First-principles data

crystal, symmetry, method, real permittivity ε′ at 633 nm, imaginary permittivity ε″ at 633 nm
Mg4Zn3, "P6/mmm, No. 191", DFT-r2SCAN, -35, 24
Ba2AgSn7, P-4m2, DFT-r2SCAN, -4.6, 23
Sc6Ni5Ir, "Cmmm, No. 65", DFT-r2SCAN, -1.5, 7.0
MgPd2In, "Cmcm, No. 63", DFT-r2SCAN, -8.2, 4.4